Computed values

Compound  Symmetry  Case  Theory  Result
Nb6AlGaC2  Amm2, No. 38  -  r2SCAN  maximum first-shell bond length around niobium 2.206 Å
Hf3Nb3Pt2  Pmm2  -4.5% uniaxial strain along [010]  r2SCAN  maximum first-shell bond length around niobium 3.244 Å; strain averaged over the two transverse directions 0.971 %
Zr2NbReS8  Imm2  +0.75% uniaxial strain along [001]  r2SCAN+D3(BJ)  maximum first-shell bond length around niobium 2.504 Å; strain averaged over the two transverse directions -0.200 %
Nb2MoWS6Se2  P1, No. 1  under biaxial strain of -3% in the (001) plane  r2SCAN+D3(BJ)  maximum first-shell bond length around niobium 2.599 Å; ε_⊥ (normal to the (001) plane) 0.892 %
Ta3NbO6  P-1, No. 2  -  r2SCAN  maximum first-shell bond length around niobium 2.304 Å
TaNb3W2Mo6  Immm, No. 71  pressure: 6 GPa  r2SCAN  maximum first-shell bond length around niobium 2.774 Å; relative volume change -2.269 %
NbSn2S6  C2/m, No. 12  -1.5% strain applied along the [001] axis  r2SCAN+D3(BJ)  maximum first-shell bond length around niobium 2.499 Å; strain averaged over the two transverse directions 0.472 %
Nb3Ru  Cmcm, No. 63  under biaxial strain of +1% in the (001) plane  r2SCAN  maximum first-shell bond length around niobium 2.823 Å; ε_⊥ (normal to the (001) plane) -1.006 %